Calculated properties

Formula; Space group; Case; Method; Remark; Average inverse relaxation time for phonon-defect scattering at 2 THz (force-constant change ΔK only) [ns⁻¹]; Average inverse relaxation time for phonon-defect scattering at 3 THz (force-constant change ΔK only) [ns⁻¹]; Average inverse relaxation time for phonon-defect scattering at 4 THz (force-constant change ΔK only) [ns⁻¹]; Average inverse relaxation time for phonon-defect scattering at 6 THz (force-constant change ΔK only) [ns⁻¹]; Average inverse relaxation time for phonon-defect scattering at 8 THz (force-constant change ΔK only) [ns⁻¹]; Average inverse relaxation time for phonon-defect scattering at 12 THz (force-constant change ΔK only) [ns⁻¹]
4H-SiC; P63mc; Nb on Si's site, 4H polytype, quasi-cubic (k) Si site, charge -1, 2 unpaired electrons, no free-carrier scattering, 1e20 defects/cm³; r2SCAN + T-matrix and Boltzmann transport; "this method missed its lab check on dopants that give free carriers; the defect's scattering is probably a little low; leaves out scattering by the defect's spin or reorientation; rough, as its electronic state depends on the k-points"; 0.24; 1.3; 5.5; 130; 130; 68